Calculated properties

r²SCAN run on ZrMnIr (space group Cmcm) finished: atomic volume = 16.3 Å³ per atom
r²SCAN run on Gd2Pd2Cd (space group P4/mbm) finished: atomic volume = 22.4 Å³ per atom
r2SCAN+U run on ScV2O6 (space group Cm) finished: atomic volume = 11.2 Å³ per atom
r2SCAN+rVV10 run on ScInS3 (space group P2_1/m) finished: atomic volume = 22.4 Å³ per atom